DFT results

Compound & Space group & System & Theory & Magnetization M [μB/atom] \\
\hline
ThCr2Ge2 & I4/mmm & at 5 GPa & GGA-PBEsol & 0.00 \\